Computed values

h-BN (P6$_3$/mmc), complex formed by boron-site silicon and boron-site silicon, at the measured lattice, charge +1, spin 1/2, about C1 symmetry, nucleus: N with 2 B at 1.43 to 1.44 Å and 1 Si at 1.70 Å, 1.7 Å from the atom with the most spin | PBEsol on HSE06 geometries | isotropic hyperfine parameter A$_{iso}$ of ¹⁴N 18.0 MHz | dipolar hyperfine coupling T of ¹⁴N (A∥ = A$_{iso}$ + 2T) 2.92 MHz | C$_Q$(¹⁴N) -1.18 MHz | atomic spin population (Voronoi partitioning) 0.057 electrons
monoclinic HfO$_2$, complex formed by oxygen-site nitrogen and an oxygen vacancy, on the O site with 4 Hf neighbours at a mean 2.20 Å and the O site with 3 Hf neighbours at a mean 2.08 Å, net spin 1 μB at charge 0 and 0 μB at charge -1, in a metastable form at charge -1 | HISS (remark: such barriers missed their lab check, and real ones can be far lower) | classical activation energy for electron capture at charge 0, from the CC diagram 0.04 eV | Marcus barrier height for electron trapping at the defect with charge 0 0.03 eV